First-principles data

[vdW-DF2] BaSrPdGa in R3m, at 6 GPa: near-Fermi-level density of states (DOS, window half-width ≈ 0.2 eV) = 0.803 states/eV per atom, average band velocity magnitude at E_F = 2.939 10⁵ m/s
[hybrid DFT (HSE06)] Mn₅SbTe₂ in I4/mmm, #139: near-Fermi-level density of states (DOS, window half-width ≈ 0.2 eV) = 0.452 states/eV per atom, spin polarization ratio near the Fermi energy = -27.57 %, max. atomic spin moment m_s = 3.955 μB
[hybrid DFT (HSE06)] MnNbTe₄ in P2/m, #10: near-Fermi-level density of states (DOS, window half-width ≈ 0.2 eV) = 0.288 states/eV per atom, spin polarization ratio near the Fermi energy = 58.57 %, max. atomic spin moment m_s = 4.179 μB
[r²SCAN+SOC] Ag₂GeSSe₂ in Imm2, #44: near-Fermi-level density of states (DOS, window half-width ≈ 0.2 eV) = 0.140 states/eV per atom